1. tetragonal LaCeIr4P4 (P4mm, #99): r2SCAN largest atomic moment 0.66 μB, magnetisation 0.00 T, size of the spin polarisation at Fermi level 0.0 %, lead of parallel spins over the best other order -17 meV per magnetic atom
2. Ti2Fe2AlC3 (P63/mmc): r2SCAN largest atomic moment 1.41 μB, magnetisation 0.00 T, size of the spin polarisation at Fermi level 0.0 %, lead of parallel spins over the best other order -106.1 meV per magnetic atom